Computed values

[DFT-r2SCAN] tetragonal V₃Pd₂ [#139]: density of states within about 0.2 eV of the Fermi level = 0.838 states/eV per atom
[rVV10] Ga2Al2Te5S [Cm] (remark: doubtful: the cells may differ in a second way, such as a distortion that only some of them made, so their differences needn't come from the stated change): highest zone-centre vibration of the computed cell = 341.6 cm⁻¹